Relaxed structures from a DFT study of the aqueous cleavage of the In-N bond of In(NH2)2(NH3)-NHIn(NH2)2(NH3) (a cluster model of InN) by H2O2 (keeping its O-O bond); 3 further explicit waters

They can include metastable forms and fragments. Learned potentials proposed many of the starting structures.

The reactants' complex (23 H, 2 In, 7 N and 5 O atoms, singlet), relaxed in B3LYP-D4 in a continuum of water:
37
pbc="F F F"
N 1.559 -1.822 2.143
In 0.647 0.358 2.239
N 2.372 1.152 1.293
N -0.441 2.411 2.259
N -0.89 -0.443 0.907
In -0.2 -0.631 -1.224
N -1.688 -2.452 -1.472
N -1.944 0.732 -1.888
N 0.228 -0.94 -3.522
O -0.223 3.346 -1.006
O -1.466 2.977 -0.296
O 1.306 -2.107 -0.753
O 1.103 1.071 -1.263
O 0.297 0.221 4.316
H 2.517 -1.897 2.493
H 1.005 -2.529 2.631
H 3.212 0.603 1.491
H 2.578 2.106 1.597
H -1.214 2.421 2.929
H 0.186 3.172 2.53
H -0.84 2.643 1.312
H -1.73 0.139 0.939
H -2.619 -2.235 -1.109
H -1.347 -3.264 -0.951
H -2.866 0.314 -1.746
H -1.894 1.013 -2.869
H 0.821 -0.187 -3.88
H 0.724 -1.817 -3.696
H -0.617 -0.954 -4.1
H -1.882 1.601 -1.297
H 1.559 -2.054 1.131
H -1.81 -2.752 -2.442
H 0.267 2.468 -1.1
H 2.161 -1.784 -1.072
H 1.634 1.087 -0.426
H -1.183 -1.364 1.245
H 0.675 -0.602 4.658

The products' complex (23 H, 2 In, 7 N and 5 O atoms, singlet), relaxed in B3LYP-D4 in a continuum of water:
37
pbc="F F F"
N 0.909 -0.265 -2.432
In 1.18 -1.944 -0.824
N -0.93 -2.088 -0.552
N 1.563 -3.776 0.718
N 2.336 -0.598 0.377
In -1.429 2.067 0.465
N -2.27 0.604 -1.131
N -0.215 3.257 2.053
N -0.764 0.153 1.613
O 1.634 1.964 0.151
O 0.439 1.973 -0.692
O -2.091 3.814 -0.598
O -3.211 1.986 1.656
O 2.193 -3.05 -2.317
H 0.702 0.606 -1.903
H 0.141 -0.434 -3.086
H -1.36 -2.357 -1.442
H -1.165 -2.85 0.091
H 1.166 -3.568 1.638
H 2.559 -3.96 0.861
H 1.139 -4.652 0.403
H 2.366 -0.922 1.348
H -1.911 -0.349 -0.938
H -1.989 0.858 -2.081
H 0.763 3.066 1.806
H -0.364 2.96 3.019
H -0.901 -0.656 0.987
H 0.224 0.17 1.875
H -1.308 -0.005 2.463
H -0.365 4.267 2.013
H 1.748 -0.103 -2.992
H -3.291 0.566 -1.12
H 1.867 0.961 0.246
H -1.378 4.105 -1.184
H -3.785 2.726 1.411
H 3.31 -0.623 0.062
H 2.49 -3.901 -1.963

An intermediate (23 H, 2 In, 7 N and 5 O atoms, singlet), relaxed in B3LYP-D4 in a continuum of water:
37
pbc="F F F"
N 1.161 -1.646 0.912
In -0.236 -0.149 1.999
N -1.824 -1.68 1.27
N 0.259 -1.49 3.88
N -0.898 1.094 0.257
In 0.097 0.862 -1.719
N 2.181 1.058 -0.671
N 1.316 0.69 -3.735
N -1.897 0.355 -2.797
O -1.109 -1.923 -1.446
O 0.233 -1.312 -1.669
O 0.069 2.958 -2.222
O 1.568 1.026 2.263
O -1.521 0.854 3.415
H 0.917 -1.598 -0.109
H 1.026 -2.608 1.229
H -1.606 -1.813 0.245
H -1.794 -2.593 1.729
H 1.267 -1.578 4.024
H -0.133 -1.087 4.734
H -0.114 -2.44 3.799
H -1.908 0.971 0.141
H 2.055 1.123 0.356
H -2.782 -1.334 1.356
H 0.699 0.678 -4.551
H 1.869 -0.169 -3.77
H -2.731 0.871 -2.512
H -1.938 -0.619 -2.42
H -1.874 0.329 -3.817
H 1.963 1.473 -3.864
H 2.154 -1.432 1.024
H 2.672 1.9 -0.979
H 2.805 0.268 -0.855
H -0.508 3.422 -1.599
H 1.331 1.897 2.613
H -0.785 2.074 0.531
H -1.984 1.571 2.96

An intermediate (23 H, 2 In, 7 N and 5 O atoms, singlet), relaxed in B3LYP-D4 in a continuum of water:
37
pbc="F F F"
N 1.04 -1.682 0.927
In -0.245 -0.071 1.989
N -1.939 -1.57 1.326
N 0.262 -1.372 3.89
N -0.863 1.174 0.254
In 0.015 0.939 -1.796
N 2.134 0.93 -0.781
N 1.268 0.717 -3.801
N -1.896 0.412 -2.742
O -1.167 -1.839 -1.636
O 0.21 -1.321 -1.697
O 0.231 3.067 -2.175
O 1.531 1.156 2.166
O -1.535 0.928 3.403
H 0.805 -1.636 -0.092
H 0.847 -2.629 1.258
H -1.807 -1.743 0.317
H -1.924 -2.476 1.8
H -0.085 -0.928 4.743
H -0.157 -2.305 3.846
H 1.27 -1.505 4.007
H -1.881 1.111 0.165
H 2.038 1.03 0.246
H -2.875 -1.181 1.455
H 1.918 1.493 -3.942
H 0.657 0.688 -4.621
H -1.889 0.514 -3.76
H -2.675 0.981 -2.404
H -1.661 -1.062 -2.111
H 1.818 -0.145 -3.812
H 2.043 -1.525 1.036
H 2.705 1.709 -1.115
H 2.665 0.075 -0.958
H -0.369 3.55 -1.589
H 2.191 0.726 2.728
H -0.688 2.144 0.529
H -1.995 1.648 2.948

An intermediate (23 H, 2 In, 7 N and 5 O atoms, singlet), relaxed in B3LYP-D4 in a continuum of water:
37
pbc="F F F"
N 2.666 0.177 2.518
In 0.512 -0.745 2.123
N 1.482 -2.001 0.439
N -1.527 -1.71 1.514
N 0.109 0.933 0.718
In -0.296 0.711 -1.478
N -2.444 0.364 -1.295
N -0.598 0.882 -3.862
N -0.391 3.089 -1.658
O -1.551 -2.075 -1.467
O -0.217 -1.529 -1.765
O 1.822 0.741 -1.847
O -0.362 0.389 3.748
O 0.995 -2.424 3.394
H 3.196 0.333 1.657
H 3.232 -0.435 3.111
H 2.411 -1.668 0.175
H 1.578 -2.984 0.698
H -1.728 -2.551 2.059
H -1.555 -1.967 0.515
H -2.301 -1.06 1.674
H -0.689 1.44 1.109
H -2.104 -1.197 -1.411
H 0.875 -1.935 -0.408
H 0.08 1.504 -4.307
H -1.529 1.226 -4.111
H -0.397 3.539 -0.74
H -1.23 3.405 -2.15
H 0.414 3.462 -2.167
H -0.494 -0.036 -4.301
H 2.603 1.08 2.995
H -2.989 0.823 -2.028
H -2.829 0.684 -0.404
H 2.019 0.319 -2.695
H -0.37 -0.149 4.552
H 0.89 1.591 0.797
H 0.716 -2.227 4.299

The products' complex (23 H, 2 In, 7 N and 5 O atoms, singlet), relaxed in B3LYP-D4 in a continuum of water:
37
pbc="F F F"
N -2.077 -1.799 -3.31
In -0.291 -0.36 -2.52
N 0.624 -1.974 -1.447
N 1.476 1.043 -1.904
N -1.702 0.9 -1.54
In 0.155 0.82 2.152
N -1.293 -0.636 1.08
N 1.727 2.247 3.144
N 0.876 -0.962 3.461
O 1.958 -1.246 0.742
O 1.802 0.206 0.826
O -0.419 2.413 0.844
O -1.24 1.237 3.733
O 0.297 -0.054 -4.531
H -2.614 -2.176 -2.524
H -1.726 -2.601 -3.84
H -0.062 -2.71 -1.258
H 1.328 -2.418 -2.045
H 1.67 0.829 -0.905
H 1.261 2.039 -1.98
H 2.331 0.878 -2.438
H -1.589 1.859 -1.879
H -1.573 -0.144 0.213
H -2.132 -0.845 1.623
H 2.544 2.385 2.544
H 2.071 1.89 4.039
H 0.121 -1.52 3.864
H 1.399 -1.554 2.806
H 1.504 -0.699 4.224
H 1.327 3.171 3.326
H -2.741 -1.308 -3.914
H -0.864 -1.524 0.813
H 1.413 -1.508 -0.097
H -0.894 1.99 0.104
H -1.727 2.043 3.509
H -2.663 0.645 -1.786
H -0.277 -0.554 -5.128

A reactant or product on its own (8 H, 1 In, 3 N and 2 O atoms, singlet), relaxed in B3LYP-D4 in a continuum of water:
14
pbc="F F F"
N -1.116 1.834 0.726
In 0.322 0.524 -0.029
N 1.794 0.947 -1.447
N -0.969 -1.072 -1.019
O 1.11 -0.86 1.417
O -0.016 -1.378 2.199
H -1.489 1.472 1.608
H -0.704 2.743 0.948
H 2.261 1.834 -1.239
H 2.525 0.231 -1.421
H -1.729 -1.377 -0.403
H -0.424 -1.906 -1.256
H -1.4 -0.737 -1.885
H -0.163 -2.253 1.801
